Computed values

AlAgS2 [P3m1], Bi_S center (4-fold site), 25% Bi by r2SCAN -> average nearest-neighbor distance at the 4-coordinate dopant site 2.956 Å, ΔV_atom/V_atom 11.88 %
NbMoCr4 [F-43m], Re substituting for Mo, 1 in 4 by AM05 -> density of states within about 0.4 eV of the Fermi energy 1.308 states/eV per atom